At the r2SCAN level, NbAl2 intermetallic (space group No. 65) shows a crystal density of 5.049 g cm⁻³, an avg. NN distance rNN of 2.701 Å, a cell parameter a of 3.938 Å, a lattice parameter b of 12.49 Å, a c of 3.927 Å and a mean Nb-site bond distance (CN = 12) of 2.859 Å.
At the r2SCAN level, cesium lithium magnesium telluride (CsLiMgTe2) (space group No. 119) shows a crystal density of 4.085 g cm⁻³, an avg. NN distance rNN of 3.062 Å, a cell parameter a of 4.650 Å, a c of 15.76 Å and a mean Cs-site bond distance (CN = 8) of 4.042 Å.